First-principles data

formula; symmetry; theory; volume [Å³/atom]
PbBiVO5; P-1; r²SCAN; 16